Task: estimate the r²SCAN+rVV10 result for a gain peak (mostly the antisymmetric deformation of CH3 bonded to Si) in the infrared difference spectrum (after less before, reacting groups only, field normal to the surface, 20 cm-1 line width) of the step N-H* + SiMe3(NMe2) → N-SiMe3* + HNMe2 on β-Si3N4(10-10) with NH2 and NH coverages of 4.5 and 4.5 nm⁻² (cell area 1.3 nm²) (remark: not checked against measurements; the product may have lower forms).
Answer: ΔIIR gained per cell (equal-height single line) 4.2 km/mol

Task: estimate the r²SCAN+rVV10 result for a gain peak (mostly the O-H stretch of hydrogen-bonded OH bonded to Si; the higher in wavenumber of 2 such) in the infrared difference spectrum (after less before, reacting groups only, field normal to the surface, 20 cm-1 line width) of the step Sn-O-H* + HfCl4 → Sn-O-HfCl3* + HCl (earlier: SnCl4 binds at O-H and loses Cl as HCl, then H2O replaces the grafted group's Cl with OH, releasing HCl (three times)) on low-cristobalite SiO2(101) (single-silanol coverage: 4.9 nm⁻²) (cell area 1.6 nm²) (remark: not checked against measurements; the product may have lower forms).
Answer: ΔIIR gained per cell (equal-height single line) 110 km/mol